First-principles data

1. YLuPBiO8 (I-4m2, #119): r2SCAN+D3(BJ) cell volume per atom 13.5 Å³ per atom
2. La2Sc2Sn2N (I4/mmm): LDA cell volume per atom 23.2 Å³ per atom